formula, symmetry, theory, theoretical band gap [eV], experiment
Ba8HfSn7O24, I4/mmm, HSE06, 3.25, -
zinc blende HgTe, -, HSE06, 0.00, "band gap = 0.0 eV (zincblende, 298 K, zero-gap, direct)"
LaPd3O4, #223, HSE06, 0.00, -
MgHfO3, #161, G0W0 with spin-orbit coupling, 7.65, -
delta-LiV2O5, Cmcm, r²SCAN, 0.66, -
MnGaF5, #15, HSE06, 4.83, -
TlLaZrO4, #129, HSE06, 3.02, -
MgCd2Se3, #44, r²SCAN, 1.70, -